First-principles data

compound, case, theory, remark, oxygen-17 quadrupolar coupling C_Q [MHz], electric-field-gradient (EFG) asymmetry η
amorphous InGaZnO4 (cooled at 270 K/ps), "O atom (neighbours Ga at 1.88 Å (which has 5 O), Ga at 1.92 Å (5 O), In at 2.29 Å (6 O); 2.6 Å from the defect) at interstitial H (charge -1; as H on metal; nearest metals Ga at 1.6 Å, Zn at 2.5 Å, Zn at 2.8 Å, Ga at 3.1 Å and Ga at 3.2 Å)", HSE06 on r²SCAN geometries, such values missed their lab check; a learned potential made the glass; usually not the lowest form at this charge, -4.41, 0.82